Simulation summary

compound; space group; case; functional; remark; result
Ru_Ta in a-TaB2; -; mean over sites; PBEsol on r2SCAN geometries; "not checked against measurements; a learned potential made the glass; sites were chosen for an easy hop of the host's atom"; "attractive interaction energy with a neighbouring Ta vacancy (negative if repulsive) -0.01 eV; E_m (hop into adjacent Ta vacancy) 1.11 eV; activation energy of the vacancy hop relative to that of Ta itself (difference in barriers minus vacancy binding) -0.85 eV"
the gas-phase dissociative electron attachment e⁻ + InH2(AsH3) → InH(AsH3) + H⁻; -; -; CCSD(T)//ωB97X-D3(BJ); not checked against measurements; thermochemical onset at 0 K 0.76 eV
the gas-phase dissociative electron attachment e⁻ + SiCl3(OSiH3) → SiCl3⁻ + SiH3O; -; -; CCSD(T)//ωB97X-D3(BJ); not checked against measurements; thermochemical onset at 0 K 2.99 eV
elementary step Mo(C6H6)(CO)3* + O* → Mo(C6H6)(CO)2* + CO2* on Mo(110); -; -; rev-vdW-DF2; this method puts whole depositions too far uphill; ΔE of reaction with adsorbates at infinite separation 1.24 eV
dissociative ionization of gas-phase MoO2Br2 by electron impact to give MoOBr2⁺ + O + 2e⁻; -; -; CCSD(T)//ωB97X-D3(BJ); "not checked against measurements; some of this molecule's thresholds have a large triples correction"; thermochemical onset at 0 K 15.10 eV
bare Al(111); -; Hf atom (bonded to 4 N, and to 2 Al of the surface) of intact adsorbed Hf(NMe2)4, coverage 0.91 per nm²; r2SCAN on r2SCAN+rVV10 geometries; -; "Bader charge on Hf in the ground state 2.16 e; Bader charge on Hf in the core-hole state, including the charge of the hole 1.75 e; Bader electron gain ΔN of the adsorbate in response to core ionization (overestimates the transferred charge) 1.15"
clean W(110); -; "reaction Hf(NMe2)4 → C8H23HfN4* + H* (by C-H scission; Hf(NMe2)4 = tetrakis(dimethylamido)hafnium) at a full inhibitor layer of N,N-dimethylaniline (bound by PhNMe2 → C8H10N* + ½ H2; 2.0 per nm²), less one molecule per cell,, 1.48 nm² cell, gas at 10 Pa"; transition-state theory on r2SCAN+rVV10; "not checked against measurements; assumes that the H is carried off; with estimated vibrations"; "log10 of the net rate per site in s⁻¹ at 150 °C, for this reaction in the absence of competing ones 4.0; log10 of the net rate per site in s⁻¹ at 250 °C, for this reaction in the absence of competing ones 2.5; log10 of the net rate per site in s⁻¹ at 350 °C, for this reaction in the absence of competing ones 1.0"
gaseous Si2H6; -; name: disilane; binary-encounter-Bethe (BEB) theory on Hartree-Fock orbitals with an ωB97M-V threshold; not checked against measurements; "maximum total electron-impact ionization cross section 8.89 Å²; electron energy E_max at peak ionization cross section 60 eV"
gas-phase dissociative ionization e⁻ + Pt(MeCp)Me2 → Pt(MeCp)Me + CH3⁺ + 2 e⁻; -; -; ωB97M-V//ωB97X-D3(BJ); "not checked against measurements; a ground state's spin is unsure"; thermochemical onset at 0 K 12.32 eV
B2 MgAg; Pm-3m, no. 221; (110) top surface, current in that plane and perpendicular to [001], single crystal with fully diffuse surfaces; r2SCAN + a Boltzmann size-effect model; "not checked against measurements; its bulk resistivity comes from a calculation that missed its lab check"; "295 K resistivity of a 5 nm-thick film 11.1 μΩ-cm; 295 K resistivity of a 10 nm-thick film 7.92 μΩ-cm; 295 K resistivity of a 20 nm-thick film 5.92 μΩ-cm"
Co/Si-terminated CoSi(100) with adsorbed SiH2Cl2; -; -; r2SCAN+rVV10//rev-vdW-DF2; "the same calculation in rev-vdW-DF2 missed its lab check on binding energies; some starts fell apart, so it may be short-lived; the slab's lower magnetic state isn't used"; "Gibbs adsorption energy within the harmonic approximation at 200 °C and 10 Pa -0.60 eV; Gibbs adsorption energy within the harmonic approximation at 300 °C and 10 Pa -0.35 eV; Gibbs adsorption energy within the harmonic approximation at 400 °C and 10 Pa -0.09 eV"
the reaction SiF4* → SiF3* + F* on Ru/Si-terminated CsCl-type RuSi(110); -; -; optB88-vdW//rev-vdW-DF2; not checked against measurements; ΔE of reaction with adsorbates at infinite separation -0.38 eV
wurtzite Al0.75Sc0.25N with silicon substituted on 6.25% of cation sites and a compensating cation-vacancy concentration of 2.08% of cation sites; -; (0001) film at +3% biaxial strain, one quasi-random Al32Sc12Si3N48 cell; DFT (LDA); not checked against measurements; v_L along c at constant D 8.37 km s⁻¹
GaP; F-43m; 90° Shockley partial, Burgers vector 1/6⟨112⟩, line along ⟨110⟩, glide plane (111), core structure: glide set, with the single-period reconstruction, dipole array with cores 19 Å apart; HSE06 on r2SCAN geometries; "the same calculation in r2SCAN missed its lab check; the cell has little or no gap, so it may not be converged"; ΔE_core per unit dislocation length, referenced to the structure most stable in r2SCAN, averaged over the Ga-core and P-core dislocations 0.054 eV/Å
reduced-density amorphous InGaZnO4 (ρ = 5.24 g cm⁻³); -; "O atom (neighbours Zn at 1.92 Å (which has 4 O), Ga at 1.92 Å (4 O), Ga at 1.94 Å (4 O), Zn at 2.40 Å (4 O); 2.75 Å from the defect) at an O vacancy holding one H (charge +1; as H on metal; the missing O was bonded to 2 In and 2 Zn; nearest metals In at 2.0 Å, Zn at 2.2 Å, In at 2.2 Å, Zn at 2.3 Å and Ga at 3.4 Å)"; DFT-r2SCAN; "such values missed their lab check; a learned potential made the glass"; "NQCC C_Q for ¹⁷O 3.71 MHz; asymmetry η_Q of the quadrupole coupling tensor 0.12"
substitutional N at the O site in amorphous Ga2O3; -; at an O site originally bonded to Ga at 1.86 Å, Ga at 1.89 Å, Ga at 1.96 Å, Fermi level at the conduction band minimum, against ½N2 and ½O2; HSE06 (relaxed in HSE06); "a learned potential made the glass; not checked against measurements, and a related check on crystals missed; one site in one model"; "energy of formation for charge state +1 6.50 eV; energy of formation for charge state 0 4.53 eV; energy of formation for charge state -1 2.91 eV"
aminated (001) surface of monoclinic HfO2, with 3.8 bridging NH2 and 3.8 bridging OH per nm²; -; etch step *Hf + *NH2 + HF(g) → *Hf-F + NH3(g) (HF turning NH2 into NH3), 1.06 nm² cell; r2SCAN+rVV10; the surface is metastable, as it has a lower form; new hafnium–fluorine bond length in the product 1.97 Å
isolated slab with 6 metal-atom layers built from bulk P42/nmc HfO2 in the (101) orientation; -; indexed on a 3.6 × 3.6 × 5.2 Å cell, bare, doped with 2 La for Hf and 1 O vacancy per 45 Å² cell, dopants in the second cation layer; r2SCAN+rVV10; "not checked against measurements; the doped film is only metastable"; "average ECN of La 7.7; avg. bond length (La) 2.422 Å; avg. La partial charge (Bader) 2.14 e; closest La···La contact distance 3.55 Å; shortest La–V_O distance 3.99 Å; average change in bond vectors far from the dopants 0.05 Å"
the reactant complex of the gas-phase abstraction ZrCl4 + CH3 → ZrCl3 + CH3Cl; -; doublet; PBE0-D3(BJ)//ωB97X-D3(BJ); not checked against measurements; ΔH(298 K) relative to separated reactants -17.9 kJ mol⁻¹
Er-doped m-Hf0.5Zr0.5O2 (P21/c), 12.5 cat% Er, with 3.12% compensating O vacancies; -; stress-free, one quasi-random Hf14Zr14Er4O62 cell; DFT-PBEsol; not checked against measurements; "short lattice constant of the pseudocubic cell 5.157 Å; intermediate pseudocubic lattice parameter 5.207 Å; max(a_pc, b_pc, c_pc) 5.309 Å"
CCO adsorbed on the Ru (10-11) facet; -; -; optB88-vdW//rev-vdW-DF2; the same calculation in rev-vdW-DF2 missed its lab check; formation energy w.r.t. CH4(g) + H2O(g) + H2(g) 2.05 eV
beta-Si3N4; -; substitutional Ga impurity at the Si site (Ga_Si), charge 0, spin 1/2, about Cs symmetry, nucleus: Ga with 4 N at 1.85 to 1.95 Å, part of the defect, 1.95 Å from the atom with the most spin; r2SCAN on HSE06 geometries; -; "⁶⁹Ga quadrupolar coupling constant C_Q 23.1 MHz; Voronoi spin population of the atom -0.005 electrons"
bare C54-TiSi2(001); -; "N atom (bonded to 2 C and Hf; one of 2 alike) of intact adsorbed Hf(NMe2)4, coverage 0.64 per nm²"; RPBE ΔSCF on r2SCAN+rVV10 geometries; "not checked against measurements; the thin slab distorts; the surface is metastable, as it has a lower form"; ΔBE(N 1s) vs. N bonded to 2 C and Hf in Hf(NMe2)4(g) after adding Φ of the adsorbate-free surface -1.02 eV
iPrOH adsorbed on amorphous SiO2 with 2.1 OSiMe3 and 2.1 OH per nm²; -; coverage 0.69 per nm², intact; r2SCAN+rVV10; "distant slab atoms move, so it may depend on the cell's size; one small patch, and a learned potential made the glass; the surface is metastable, as it has a lower form"; "shortest hydrogen bond donated by surface O-H groups, H···O distance 1.63 Å; largest C-O bond length change upon adsorption 0.013 Å; largest O-H bond length change upon adsorption 0.012 Å"
amorphous Al2O3 with 7.2 OH per nm²; -; "reaction O-[C3H9Si]* + MoCp2H2 → O-MoH(C5H5)2* + [C3H9Si]H (MoCp2H2 = bis(cyclopentadienyl)dihydridomolybdenum) at a full inhibitor layer of (dimethylamino)trimethylsilane (bound by SiMe3(NMe2) + H* → SiC3H9* + C2H7N; 2.7 per nm²), less one molecule per cell,, 1.11 nm² cell, gas at 10 Pa"; transition-state theory on rev-vdW-DF2//r2SCAN+rVV10; "not checked against measurements; from a constrained structure, not a true saddle; one patch of a glass that a learned potential made; the slab has a lower form; with estimated vibrations"; log10(k/s⁻¹) from the adsorbed state at 250 °C -18.9
the reaction 2 Ni(dmap)2(g) + 2 Si2Cl6(g) → Ni2Si(s) + 4 CH3N(CH3)CH2C(CH3)O(g) + 3 SiCl4(g) + 2 H2(g); -; dmap: 1-dimethylamino-2-propoxide; ωB97M(2) with measured sublimation enthalpies and rev-vdW-DF2's formation energy of the solid; the same calculation in ωB97M-V missed its lab check; reaction enthalpy at 298 K 1.19 eV
gaseous SbCl3(OH2)⁺; -; doublet, cation of: aquatrichloroantimony; ωB97X-D3(BJ); -; "Hirshfeld charge on Sb 0.69 e; lowest Cl Hirshfeld atomic charge 0.01 e; max. Hirshfeld charge on one Cl atom 0.02 e; Hirshfeld charge on the aqua ligand 0.28 e; integrated spin density on the Sb atom (Hirshfeld partitioning) 0.42; minimum stockholder (Hirshfeld) spin population at an individual Cl atom 0.12"
the reaction SiF2N(CH3)2* → N(CH3)2* + SiF2* on Si-terminated TaSi2(10-12); -; -; rev-vdW-DF2; -; "breaking N-Si bond distance at the TS 3.09 Å; ν_imag of the transition state (magnitude, slab frozen) 50 cm-1; total net Bader charge of the adsorbed species in the TS geometry -0.86 e; E_ZPE(TS) − E_ZPE(IS) -0.06 eV"
the (50-52) twin boundary in WC-type WC; -; -; DFT-r2SCAN; -; largest interstitial void radius, measured to the nearest nucleus 2.03 Å
reaction Al(iPr-amd)* → Al* + iPr-amd* on Al/Co-terminated CoAl(110); -; iPr-amd: N,N'-diisopropylacetamidinate; harmonic transition-state theory on r2SCAN+rVV10//rev-vdW-DF2; "the same calculation in rev-vdW-DF2 missed its lab check on barriers; the program warned about an electronic state; DFT didn't follow the whole path; the slab's lower magnetic state isn't used"; "log10 k_f(200 °C) in s⁻¹ -11.9; log10 k_f(300 °C) in s⁻¹ -8.0; log10 k_f(400 °C) in s⁻¹ -5.2; base-10 logarithm of the per-site reverse rate constant in s⁻¹ at 300 °C and unit coverages 2.7"
borosilicate glass with four B to 15 Si (modelled as Si30B8O72); -; reaction B-O + HF → B-F + H-O of one molecule with one B-O bond, at one 1.36 Å bond picked as typical, with the attacked B bonded to 3 O, and the leaving O to 1 B and 1 Si at an angle of 145° to the bond; PBE0-D3(BJ) on r2SCAN+rVV10 geometries; "barely checked against measurements; the glass is a bond-switching model; probably about 0.2 eV too low, to judge by coupled cluster on molecules; the attacked bond doesn't fully break"; "E_TS (vs. free gas + empty glass) 0.76 eV; ΔE‡ relative to the molecule's lowest minimum beside the bond 1.14 eV"
solid Ni(C12H28NP2SeTe)2 (C12H28NP2SeTe has SMILES CC(C)P(=[Se])(N=P([Te-])(C(C)C)C(C)C)C(C)C); -; molecular crystal, space group P-1, 1 formula unit per primitive cell; rev-vdW-DF2; -; "mass per unit volume 1.818 g/cm³; lowest zone-centre optical phonon wavenumber 33 cm-1"